triclinic CrCoIr3 (space group P-1, #2) was studied in r2SCAN, where its net magnetization equals 0.00 μB/atom.

rhombohedral KPuO2 (space group R-3m, #166) was studied in r2SCAN shifted to the HSE06 gap, where its n_∞ equals 2.19, its high-frequency dielectric constant equals 4.79, its index of refraction n for 589 nm light equals 2.78, its long-wavelength refractive-index anisotropy equals 0.395, its birefringence at 589 nm equals 1.481 and its photon energy hν at the 1 per micron onset of direct absorption equals 1.75 eV.